Computed values

HISS run on yttrium nickel telluride Y2Ni2Te in P-6m2, neutral point defect V_{Te}, 35-atom host supercell finished: DOS near E_F (about ±0.4 eV) = 0.608 states/eV per atom
PBEsol run on Ga3AlP3Sb in R3m finished: average volume per atom = 22 Å³ per atom
HSEsol run on (11-20) Cd3Zn2S2Se3 surface in R3m, 8.2-Å-thick slab finished: E_vac − E_CBM = 3.9 eV
MS-PBEl run on InGeS3 in C2/m, nanosheet, layer count 1 finished: E_vac − E_CBM = 4.5 eV
r²SCAN run on (100) AcOBr surface in P4/nmm, 6.4-Å-thick slab finished: γ_surf = 0.8 J/m^2
r²SCAN run on PdAu2Zn5 intermetallic in C2/m, point defect In_{Pd}, 1 out of 4 finished: DOS near E_F (about ±0.4 eV) = 0.222 states/eV per atom
HSE06 run on Sr2PdSn3 in Fmmm finished: DOS near E_F (about ±0.4 eV) = 0.375 states/eV per atom
LDA run on ZrSe2Cl2 in C2/m (remark: doubtful) finished: reciprocal of the direction-averaged inverse hole effective mass = 1.416 m_0
r²SCAN run on (100) Ca4GeS5 surface in I4, 17.7-Å-thick slab finished: E_vac − E_CBM = 2.0 eV
HSE03 run on Ru5Ni2 intermetallic in R-3m, (11-20) surface plane, 4.0-Å-thick slab finished: work function Φ = 4.3 eV
HSE06 run on Dy2Pd2Cd intermetallic in P4/mbm finished: computed E_gap = 0.0 eV
PBEsol run on (11-20) In3Ga2As2Sb3 surface in R3m, 6.6-Å-thick slab finished: valence band maximum below the vacuum level = 4.7 eV
PBEsol run on In2Ag12AlGa intermetallic in I4/mmm finished: average volume per atom = 17 Å³ per atom
r²SCAN+D3(BJ)-ATM run on zinc osmium fluoride ZnOsF6 in R-3, point defect Nb_{Os}, 1 out of 4 (remark: doubtful: the run may have ended in a false, metastable or unconverged electronic or spin state) finished: DOS near E_F (about ±0.4 eV) = 0.363 states/eV per atom, spin polarization near E_F = -74.69 %, maximum local spin moment = 1.058 Bohr magnetons
HSE06 run on CdZn4SeTe4 in R3m, (11-20) surface, 6.4 Å film finished: valence band maximum below the vacuum level = 5.9 eV
PBEsol run on Zr2Al3 intermetallic in Fdd2, (100) surface plane, 7.2-Å-thick slab finished: work function Φ = 3.9 eV
HSE06 run on Ti3Co4Cu intermetallic in R-3m, neutral point defect Cu_{Ti} (8-fold site), 32-atom supercell, referenced to the pure elements (remark: doubtful: it includes the strain energy of another functional's geometry) finished: defect formation enthalpy ΔH_f = 1.0 eV
r²SCAN+rVV10+SOC run on Hf5Te4 in I4/m, Sn substituting for Hf (13-fold site), 1 in 15 (remark: doubtful: it includes the strain energy of another functional's geometry) finished: substitutional energy = 2.1 eV
PBEsol run on magnesium aluminum gallium oxide MgAlGaO4 in Cm finished: static k value = 10
vdW-DF2 run on Ruddlesden-Popper Sr3Fe2O6 in I4/mmm (remark: not the ground state) finished: DOS near E_F (about ±0.4 eV) = 0.517 states/eV per atom, spin polarization near E_F = -67.40 %, maximum local spin moment = 3.321 Bohr magnetons
vdW-DF2 run on barium calcium bromide BaCa2Br6 in P-31m, (11-20) surface plane, 11.0-Å-thick slab (remark: doubtful: it includes the strain energy of another functional's geometry) finished: γ_surf = 0.3 J/m^2
r²SCAN-L run on indium gallium sulfide InGaS2 in I4/mcm, neutral point defect S_{i}, 32-atom supercell, referenced to the pure elements (remark: doubtful: it includes the strain energy of another functional's geometry) finished: defect formation enthalpy ΔH_f = 1.7 eV
MACE-MPA-0 (machine-learned potential) run on WAu4 intermetallic in I4/m finished: elastic constant C44 = 56.03 GPa, maximum phonon frequency at Γ (simulation cell) = 146.1 1/cm, Poisson's ratio (Voigt–Reuss–Hill average) = 0.389, v_L (polycrystal) = 3.516 km/s, transverse sound velocity v_t of the polycrystalline aggregate = 1.498 km/s, Θ_D (elastic) = 195.5 K
HSE06 run on Ta2FeB2 in P4/mbm finished: DOS near E_F (about ±0.4 eV) = 0.214 states/eV per atom, spin polarization near E_F = -7.52 %, maximum local spin moment = 2.720 Bohr magnetons
rVV10 run on Hf2Se3Te in P3m1, neutral point defect V_{Se} (site 4 of 6), 36-atom host supercell finished: DOS near E_F (about ±0.4 eV) = 0.356 states/eV per atom
PET-MAD-S 1.6 (machine-learned potential) run on Pt4CuGa in C2/m, (100) surface, 22.0 Å film finished: γ_surf = 1.7 J/m^2
r²SCAN run on Ag2CuAl in P4mm, Zn substituting for Al, 1 in 8 finished: DOS near E_F (about ±0.4 eV) = 0.253 states/eV per atom
r²SCAN+rVV10 run on Na2CrF4 in P21/c, (010) surface, 14.0 Å film finished: E_vac − E_CBM = 1.0 eV
HSE12s run on Zr3TiTe8 in R-3m, sheet, 1 layer finished: work function Φ = 5.0 eV
GAM run on CaIrO3 in Cmcm, (110) surface, 6.0 Å film (remark: doubtful) finished: net magnetization = 0.1 μ_B/atom
optPBE-vdW run on zinc carbide ZnC in P-3m1, point defect Si_{C}, 1 out of 18 finished: DOS near E_F (about ±0.4 eV) = 0.165 states/eV per atom
PBEsol run on BaSr2Au6 in P6/mmm, (10-10) surface, 7.1 Å film finished: work function Φ = 3.6 eV